Simulation summary

Calculations on the (100) Au2Ag3Zn6 surface (space group C2/m) (12.5 Å slab) with r²SCAN+SOC (remark: doubtful) yield an electron work function of 4.39 eV.
Calculations on the (010) Ni3CuSn3 surface (space group Cm) (10.1 Å slab) with r²SCAN+rVV10 yield an electron work function of 4.64 eV.
Calculations on the (001) CoCu8 surface (space group I4/mmm) (7.1 Å slab) with r²SCAN+rVV10 yield an electron work function of 4.67 eV.
Calculations on the (11-20) LaZrNi2Ge2 surface (space group P-3m1) (6.3 Å slab) with rev-vdW-DF2 yield an electron work function of 4.10 eV.